Computed values

a Si dangling-bond site (neighbours: two C, one O) near the SiO2-on-3C-SiC(001) interface (0.8 Å into the 3C-SiC from interface 1) was studied in HISS (remark: one site in one model; one charge is only metastable; the same calculation in HSE06 failed its lab check), where its transition level above valence band of 3C-SiC (0/-1) equals 3.14 eV.